Computed values

We ran DFT (PBEsol) on NiPt2Ru3(11-20) [P3m1] (8.1 Å film) and found that its work function φ is 4.93 eV.
We ran rev-vdW-DF2 on a (10-10) slab of Pt2Nb3Ti4 (about 8 Å thick (on the ordered crystal's own axes), with Au for the outermost Pt) and found that its work function φ is 4.17 eV.